Computed values

formula, symmetry, case, functional, formation energy [eV]
Cs4Rb2SbBi, P-6m2, "neutral Sb vacancy, 32-atom cell, from the pure elements", GGA-PBEsol, 2.28